DFT results

LiSbO2 [P21/m] by rev-vdW-DF2 -> hole eff. mass (directional harmonic avg.) 1.085 m_e, polycrystalline shear modulus in the Voigt-Reuss-Hill approximation 14.73 GPa, polycrystalline Young's modulus (Hill) 36.72 GPa, Poisson's ratio (Voigt–Reuss–Hill average) 0.246, longitudinal sound velocity vl (polycrystalline) 3.080 km/s
Mg₂AgH₅ [Cmcm, #63] by vdW-DF2 -> hole eff. mass (directional harmonic avg.) 0.653 m_e
Cd2SeTe [R3m] by LDA -> computed energy gap 0.0 eV
InGa₂B₂Bi₅ [R3m, #160] by r2SCAN -> electronic density of states near the Fermi level (within about 0.2 eV) 0.171 states/eV per atom
Na2MgIBr3 [Immm], at 1.5 GPa by MGGAC -> median optical excitation energy 9.319 eV
Mg₂Ir₂Ga₃ [C2/m, #12] by vdW-DF-C09 -> electronic density of states near the Fermi level (within about 0.2 eV) 0.372 states/eV per atom
Ni₂CoPb [F4̄3m, #216] by SevenNet-0 (machine-learned potential) (remark: without LO-TO splitting) -> ω_max(Γ) 168 cm⁻¹
NaCl-type neptunium monophosphide by PBEsol -> ρ_calc 10.56 g/cc, mean nearest-neighbour (NN) spacing 2.762 Å, unit cell dimension a 5.524 Å, average distance from the P site to its 6 nearest neighbors 2.762 Å [experiment: a = 5.615 Å (NaCl type)]
SnCd3Se4 [I4/mmm] by SOGGA11 -> computed energy gap 0.0 eV
Al2P4N3As3 [Amm2] by r2SCAN+D3(BJ) -> E_f 0.1 eV atom⁻¹
CrAl [Fd-3m], -1.5% biaxial strain in the (110) plane by evGW0@r2SCAN -> computed direct gap Eg,dir 1.111 eV
FeMnPtPd₂Ni₃ [Pm, #6] by r2SCAN -> net spin moment 1.3 μB per atom
TiNb₃CN₃ [R3m, #160] by PET-MAD-S 1.6 (machine-learned potential) -> volume 11 Å³/atom
Sr2WTiO6 [C2/m], -2.4% uniaxial strain along [100] by PBEsol -> unit cell dimension a 9.689 Å, unit-cell edge length b 5.590 Å, cell parameter along the c axis 5.531 Å, ρ_calc 6.950 g/cc, mean nearest-neighbour (NN) spacing 2.101 Å, shortest O–X distance (X in the first shell) 1.944 Å
FeCu₂Ga₃ [P4/mmm, #123] by r2SCAN -> softest optical mode frequency at q = 0 (negative if unstable) 89.28 cm⁻¹
Ag2ZnSiSSe3 [Cm], -1.2% biaxial strain in the (001) plane by r2SCAN -> longest Se bond length in the first coordination shell 3.136 Å, out-of-plane strain normal to (001) 1.724 %